Simulation summary

V_O near the orthorhombic HfO2(100)/amorphous SiO2 interface, 0.3 Å into the orthorhombic HfO2 from interface 1, total charge 0, reaction: the O vacancy + H2 → 2 H on its cations | r2SCAN + harmonic transition-state theory (remark: one path at one site in one model; the bonds that change differ from those named; only H's modes are counted; no tunnelling; not checked against measurements) | kH/kD for the forward reaction at 125 °C: 2.0 | kH/kD for the forward reaction at 400 °C: 2.0 | deuterium kinetic isotope effect (kH/kD) for the backward reaction at 125 °C: 2.6 | deuterium kinetic isotope effect (kH/kD) for the backward reaction at 400 °C: 1.9